DFT results

Q: What does r2SCAN give for ScNiGe (Pnma, orthorhombic)?
A: The transition temperature Tc calculated with μ* set to 0.10 is 0.44 K and the transition temperature Tc calculated with μ* set to 0.16 is 0.00 K.